Computed values

Calculations on Cs$_{2}$NiBr$_{5}$ [I4mm] with DFT-LDA yield a total magnetic moment per atom of 0.1 μB/atom.

Calculations on CsBaSb [P4/nmm] with PET-OMat-S+D3(BJ) (machine-learned potential) yield a frequency of the lowest Γ-point optical mode (negative values denote imaginary frequencies) of 37.82 cm⁻¹.

Calculations on InGa$_{3}$P$_{3}$Sb [P3m1] with DFT (r2SCAN) yield a ΔH$_{f}$ of -0.3 eV atom⁻¹.

With hybrid DFT (HSE06), we obtain for ScZn$_{4}$Al [F$\bar{4}$3m] a ΔH$_{f}$ of -0.1 eV atom⁻¹.

Calculations on LiNbF$_{6}$ [Fm$\bar{3}$m] with hybrid DFT (HSE06) yield an atomic volume of 15 Å^3/atom.

Calculations on Ag$_{5}$H$_{3}$F$_{2}$ [C2/m] with PET-MAD-S 1.6 (machine-learned potential) yield a frequency of the lowest Γ-point optical mode (negative values denote imaginary frequencies) of -40.32 cm⁻¹.

With DFT (r2SCAN), we obtain for Mg2Ga3AlO8 [R3m] (-1.5% biaxial strain in the (0001) plane) an atomic volume of 10 Å^3/atom.

Calculations on Hf$_{2}$ZrN [Cmmm] (uniaxial [010] strain of +1.2%) with MACE-MPA-0 (machine-learned potential) yield a frequency of the lowest Γ-point optical mode (negative values denote imaginary frequencies) of 77.15 cm⁻¹.

With DFT (r2SCAN), we obtain for SrCuPb [I41md] a frequency of the lowest Γ-point optical mode (negative values denote imaginary frequencies) of 48.13 cm⁻¹.

With DFT (PBEsol), we obtain for MgHfPtZn [F-43m] (+1.5% biaxial strain in the (001) plane, other dimensions held) an electronic density of states near the Fermi level (within about 0.2 eV) of 0.467 states/eV per atom, a mean Fermi velocity ⟨v$_{F}$⟩ of 4.334 10⁵ m/s, a total energy per atom referenced to zero strain of 6.357 meV atom⁻¹ and an avg. in-plane stress (+ = tension) of 3.931 GPa.

With DFT (PBEsol), we obtain for CoNi$_{5}$Al$_{2}$ [I4/mmm] a mixing energy relative to Ni$_{3}$Al and Co$_{3}$Al in the Pm$\bar{3}$m structure of 14.54 meV atom⁻¹, a Poisson's ratio (Voigt–Reuss–Hill average) of 0.304, a polycrystalline longitudinal elastic wave velocity v$_{l}$ of 6.488 km/s, a speed of sound (shear waves, polycrystal) of 3.441 km/s and a Θ$_{D}$ (elastic) of 516.1 K.

Calculations on Cs2KOI [P4/mmm] with hybrid DFT (HSE06) yield a D$_{calc}$ of 3.949 g/cm³, an average nearest-neighbor distance of 3.053 Å, a unit-cell parameter a of 5.944 Å, a c of 5.330 Å, an average distance d$_{avg}$ from K to the 2 nearest atoms of 2.665 Å and an average distance d$_{avg}$ from Cs to the 2 nearest atoms of 2.972 Å.

Calculations on CdSe [R3m] (cell parameters taken from CdS) with DFT (PBEsol) yield an average nearest-neighbor distance of 2.522 Å and an avg. NN distance at the Se site (4 neighbors) of 2.522 Å.

With DFT (PBEsol), we obtain for Ta$_{3}$VWCr [Imm2] a ΔH$_{f}$ of 0.0 eV atom⁻¹.

With DFT (r2SCAN), we obtain for SrCdSi [P63/mmc] (on the lattice of SrAgSi) (remark: without LO-TO splitting) a highest Γ-point phonon frequency of 323 cm⁻¹.

With hybrid DFT (HSE06), we obtain for Nb$_{3}$Ru [Pm$\bar{3}$n] a calculated band gap of 0.0 eV.